Calculated properties

The (21$\bar{3}$1) face of AgLuMg [P$\bar{6}$2m] was studied in r2SCAN, where its surface energy equals 1.15 J/m2.
The (101) surface of AgCuZnSnTe4 [I-4] was studied in r2SCAN+rVV10, where its surface energy equals 0.49 J/m2.
The (103) face of Cu$_2$Ge$_2$Y [I4/mmm] was studied in r2SCAN, where its surface energy equals 1.05 J/m2.
Within r2SCAN, the (021) face of CdCuGaS$_3$ [C222$_1$] is found to have a surface energy of 0.56 J/m2.
Within r2SCAN, the (001) face of As$_5$O$_{14}$Sc [Pnma] is found to have a surface energy of 0.34 J/m2.
Within r2SCAN, the (100) face of V$_4$Zn$_5$ [I4/mmm] is found to have a surface energy of 1.79 J/m2.
The (103) face of CdMgP$_4$Sn$_2$ [I$\bar{4}$] was studied in r2SCAN+rVV10 (remark: may be polar), where its surface energy equals 0.96 J/m2.
Within r2SCAN, the (103) face of BaNi$_2$P$_2$ [I4/mmm] (nonmagnetic calculation) is found to have a surface energy of 0.71 J/m2.
Within r2SCAN, the (103) face of AlHf$_4$P [I422] is found to have a surface energy of 2.32 J/m2.
The (10-11) surface of Tb2NiSi3 [P6/mmm] (no spin) was studied in r2SCAN, where its surface energy equals 1.63 J/m2.
Within r2SCAN+U, the (121) face of vanadium monoxide (VO) [Pmmn] is found to have a surface energy of 1.98 J/m2.
The (011) surface of Zr4AlC2 [Cmcm] was studied in r2SCAN, where its surface energy equals 2.05 J/m2.
The (311) surface of ZnAl2O4 spinel [Fd-3m] was studied in r2SCAN (remark: may be polar), where its surface energy equals 1.96 J/m2.
Within r2SCAN, the (0001) surface of Y5Si3 [P63/mcm] is found to have a surface energy of 1.21 J/m2.
Within r2SCAN, the (010) face of CSiZr$_3$ [Cmcm] is found to have a surface energy of 1.97 J/m2.
The (123) face of Be$_2$GeP$_4$Si [I$\bar{4}$] was studied in r2SCAN+rVV10 (remark: may be polar), where its surface energy equals 1.50 J/m2.
Within r2SCAN, the (201) face of BaMgZn$_2$ [Pnma] is found to have a surface energy of 0.62 J/m2.
The (111) face of GaGe$_2$Sb [I$\bar{4}$2d] was studied in r2SCAN+rVV10, where its surface energy equals 0.90 J/m2.
Within r2SCAN, the (411) face of Si$_3$Zr$_5$ [I4/mcm] is found to have a surface energy of 1.94 J/m2.
Within r2SCAN, the (101) face of Ca$_2$O$_4$Pt [Pbam] is found to have a surface energy of 1.55 J/m2.
The (131) face of Cu$_2$LaSb$_2$ [Cmcm] was studied in r2SCAN+rVV10, where its surface energy equals 0.97 J/m2.
Within r2SCAN, the (011) surface of TaNb12Al3 [Pmmm] is found to have a surface energy of 2.37 J/m2.
The (100) face of B1 calcium polonide was studied in r2SCAN, where its surface energy equals 0.32 J/m2.
The (001) face of Al$_8$CoTi$_2$ [P4/mmm] (nonmagnetic calculation) was studied in r2SCAN, where its surface energy equals 1.63 J/m2.
Within r2SCAN+rVV10, the (112) surface of BiAsO4 [I41/a] is found to have a surface energy of 0.91 J/m2.
The (11$\bar{2}$0) face of GdLiTe$_2$ [P3m1] was studied in r2SCAN, where its surface energy equals 0.51 J/m2.
Within r2SCAN, the (11$\bar{2}$0) face of BCl$_{12}$Sc$_7$ [R3] is found to have a surface energy of 0.20 J/m2.
Within r2SCAN, the (001) face of GeTe$_3$Zr [Pnma] is found to have a surface energy of 0.04 J/m2.
Within r2SCAN+rVV10, the (041) surface of Y3AuO [Cmcm] is found to have a surface energy of 1.29 J/m2.
The (1$\bar{1}$0) face of AsSe$_2$Te [P1] was studied in r2SCAN, where its surface energy equals 0.04 J/m2.
The (111) face of CuRh$_3$ [I4/mmm] was studied in r2SCAN, where its surface energy equals 2.30 J/m2.
The (100) face of Al$_2$Bi$_6$Ca$_5$ [Pbam] was studied in r2SCAN, where its surface energy equals 0.53 J/m2.